Calculated properties

When the (100) face of SrO3 [Aea2, #41] (thickness t = 8.8 Å) is calculated with r²SCAN, the electron affinity (EA) is 1.4 eV.

When the (100) face of β-NaFeO2-type MgSnN2 (thickness t = 5.9 Å) is calculated with MS1, the electron affinity (EA) is 4.1 eV.

We ran SCAN on the (110) face of Al2GeTe [I-42d, #122] (thickness t = 19.0 Å) and found that its electron affinity (EA) is 4.3 eV.

We ran r²SCAN+SOC on the (001) face of K2UO4 [I4/mmm, #139] (thickness t = 13.2 Å) and found that its electron affinity (EA) is 1.9 eV.

We ran WC on a neutral selenium-site vacancy (6-fold site) in a sheet of Bi2SSe2 (35-atom supercell) (remark: doubtful) and found that its electron affinity (EA) is 5.0 eV.

We ran PBEsol on the (010) face of BaSrCrO4 [P2_1/m, #11] (thickness t = 8.7 Å) and found that its electron affinity (EA) is 2.7 eV.

We ran r²SCAN on bromine at the iodine position (2-fold site) in a sheet of ScOI (12.5% Br-doped) (remark: doubtful) and found that its electron affinity (EA) is 3.8 eV.

We ran PBEsol on the (110) surface of Cs2RbGaF6 [Fm-3m] (6.5 Å film) and found that its electron affinity (EA) is 1.6 eV.

When the (100) face of Fr2VOF5 [I4mm, #107] (thickness t = 12.7 Å) is calculated with r²SCAN, the electron affinity (EA) is 4.7 eV.

We ran PBEsol on the (11-20) face of Be2HgZnTe4 [P3m1, #156] (thickness t = 6.3 Å) and found that its electron affinity (EA) is 3.8 eV.

When the (010) surface of AgInSeTe [Cc] (13.3 Å film) is calculated with sX-LDA, the electron affinity (EA) is 4.6 eV.

When the (110) surface of MnGa2O4 [C2/m] (8.6 Å film) is calculated with LDA (remark: not the ground state), the electron affinity (EA) is 4.5 eV.

We ran HSE12 on a neutral Te-on-In antisite in a sheet of AuInTe2 (32-atom cell) and found that its electron affinity (EA) is 4.1 eV.

When a neutral bromine-site vacancy in a sheet of Cu2SnBr6 (36-atom supercell) is calculated with r²SCAN, the electron affinity (EA) is 5.6 eV.

When the (10-10) face of Rb2LiCrBr6 [P-3m1, #164] (thickness t = 6.3 Å) is calculated with PBEsol+SOC, the electron affinity (EA) is 3.8 eV.

When a 2D form of InGa3Se3S [Pm, #6] (1 ML) is calculated with r²SCAN+D4+SOC, the electron affinity (EA) is 3.9 eV.